- symmetrical Σ = 9 [1-10] (114) tilt boundary in f.c.c. Ag: r²SCAN (remark: a lower structure may exist; may depend on the cell's size) min. Ag-Ag interatomic distance, d_min 2.76 Å